Simulation summary

compound  space group  case  method  remark  Hall carrier concentration nH at 295 K (from the magnitude of the mean RH) [×10²² cm⁻³]  Hall mobility μH at 295 K per nanometer of mean free path [cm2/V·s]
YRhSn  P-62m  relaxed using the r2SCAN functional  r2SCAN + Boltzmann transport with a constant mean free path  this method missed its lab check; so anisotropic that a polycrystal's value can lie far from the mean  1.73  1.78
Hf2Ag  I4/mmm  relaxed using the r2SCAN functional  r2SCAN+SOC + Boltzmann transport with a constant mean free path  the same calculation in r2SCAN missed its lab check  1.24  2.35